We ran r2SCAN+rVV10 with HSE06 band edges on a Zn antisite on the Al site (Zn_Al) in defect chalcopyrite zinc aluminum telluride (site 2b at 0 0 0.5, in the growth that favours it most) and found that its charge-state 0 formation energy (E_F at the VB maximum) is 1.11 eV and its charge-state -1 formation energy (E_F at the VB maximum) is 1.20 eV.

When the H interstitial (Hᵢ) in ScSbSe₃ (space group R3m, #160) (in the growth that favours it most) is calculated with r2SCAN+rVV10 with HSE06 band edges (remark: further charges may be stable), the charge-state +1 formation energy (E_F at the VB maximum) is 0.99 eV and the charge-state -1 formation energy (E_F at the VB maximum) is 2.44 eV.

We ran r2SCAN with HSE06 band edges on a C-for-P substitution (C_P) in HgP₂ (space group P4₃2₁2, #96) (site 8b at 0.02 0.02 0.63, in the growth that favours it most) (remark: further charges may be stable) and found that its charge-state +1 formation energy (E_F at the VB maximum) is 2.90 eV and its charge-state -1 formation energy (E_F at the VB maximum) is 3.15 eV.

We ran r2SCAN with HSE06 band edges on a N-for-S substitution (N_S) in Sr₂Zn₂O₂SeS (space group P3m1, #156) (in the growth that favours it most) (remark: further charges may be stable) and found that its charge-state 0 formation energy (E_F at the VB maximum) is 2.50 eV and its charge-state -1 formation energy (E_F at the VB maximum) is 3.52 eV.

We ran r2SCAN with HSE06 band edges on Cl on Se's site in PdSe (space group P42/mbc) (site 8g at 0.4 0.9 0.25, in the growth that favours it most) (remark: further charges may be stable) and found that its charge-state +1 formation energy (E_F at the VB maximum) is -0.10 eV and its charge-state 0 formation energy (E_F at the VB maximum) is 0.81 eV.

When an As-for-Sb substitution (As_Sb) in Ca₅Ga₂Sb₆ (space group Pbam, #55) (site 4h at 0.16 0.09 0.5, in the growth that favours it most) is calculated with r2SCAN+rVV10 with HSE06 band edges, the charge-state 0 formation energy (E_F at the VB maximum) is 0.03 eV.

When a Li-for-Cd substitution (Li_Cd) in ordered Mg₀.₅Cd₀.₅SnAs₂ (space group I4̄, #82) (in the growth that favours it most) is calculated with r2SCAN+rVV10 with HSE06 band edges, the charge-state 0 formation energy (E_F at the VB maximum) is 0.95 eV and the charge-state -1 formation energy (E_F at the VB maximum) is 0.97 eV.

When a Te antisite on the S site (Te_S) in Ag₂SnTeS₂ (space group Imm2, #44) (in the growth that favours it most) is calculated with r2SCAN+rVV10 with HSE06 band edges, the charge-state +1 formation energy (E_F at the VB maximum) is 0.30 eV and the charge-state 0 formation energy (E_F at the VB maximum) is 0.04 eV.

When the B vacancy (V_B) in calcite-type indium(III) borate (space group R3̄c, #167) (in the growth that favours it most) is calculated with r2SCAN with HSE06 band edges (remark: further charges may be stable), the charge-state +2 formation energy (E_F at the VB maximum) is 1.50 eV, the charge-state +1 formation energy (E_F at the VB maximum) is 2.50 eV, the charge-state 0 formation energy (E_F at the VB maximum) is 5.17 eV, the charge-state -1 formation energy (E_F at the VB maximum) is 7.73 eV, the charge-state -2 formation energy (E_F at the VB maximum) is 10.63 eV and the charge-state -3 formation energy (E_F at the VB maximum) is 14.22 eV.

When the Sr vacancy (V_Sr) in Sr₂Zn₂As₃ (space group C2/m, #12) (site 4i at 0.23 0 0.84, in the growth that favours it most) is calculated with r2SCAN with HSE06 band edges (remark: further charges may be stable), the charge-state -2 formation energy (E_F at the VB maximum) is 1.63 eV.

We ran r2SCAN with HSE06 band edges on a N-for-O substitution (N_O) in dilead trioxide (Pb₂O₃) (space group P2₁/c, #14) (site 4e at 0.06 0.07 0.36, in equilibrium with the phases into which the crystal would decompose) (remark: further charges may be stable) and found that its charge-state +1 formation energy (E_F at the VB maximum) is 4.24 eV and its charge-state -1 formation energy (E_F at the VB maximum) is 5.80 eV.

When the H interstitial (Hᵢ) in YPS (space group Pnma, #62) (in the growth that favours it most) is calculated with r2SCAN with HSE06 band edges, the charge-state +1 formation energy (E_F at the VB maximum) is 0.67 eV, the charge-state 0 formation energy (E_F at the VB maximum) is 1.55 eV and the charge-state -1 formation energy (E_F at the VB maximum) is 2.76 eV.

We ran r2SCAN+rVV10 with HSE06 band edges on a Se antisite on the W site (Se_W) in tungsten sulfide selenide (WSeS) (space group P3̄m1, #164) (in the growth that favours it most) and found that its charge-state +2 formation energy (E_F at the VB maximum) is 4.29 eV, its charge-state +1 formation energy (E_F at the VB maximum) is 3.98 eV, its charge-state 0 formation energy (E_F at the VB maximum) is 3.75 eV, its charge-state -1 formation energy (E_F at the VB maximum) is 4.47 eV and its charge-state -2 formation energy (E_F at the VB maximum) is 5.78 eV.

We ran r2SCAN+rVV10 with HSE06 band edges on a Sn-for-Bi substitution (Sn_Bi) in anti-K2NiF4-type Ca₄Bi₂O (in the growth that favours it most) and found that its charge-state 0 formation energy (E_F at the VB maximum) is 0.92 eV and its charge-state -1 formation energy (E_F at the VB maximum) is 0.93 eV.

When an O-for-N substitution (O_N) in chalcopyrite-type CuPN₂ (in equilibrium with the phases into which the crystal would decompose) is calculated with r2SCAN with HSE06 band edges, the charge-state +1 formation energy (E_F at the VB maximum) is 0.28 eV, the charge-state 0 formation energy (E_F at the VB maximum) is 2.57 eV and the charge-state -1 formation energy (E_F at the VB maximum) is 4.51 eV.

When the Se vacancy (V_Se) in Ge₃Te₂Se (space group P3̄m1, #164) (in the growth that favours it most) is calculated with r2SCAN+rVV10 with HSE06 band edges (remark: further charges may be stable), the charge-state +2 formation energy (E_F at the VB maximum) is 2.46 eV, the charge-state +1 formation energy (E_F at the VB maximum) is 2.85 eV and the charge-state 0 formation energy (E_F at the VB maximum) is 2.67 eV.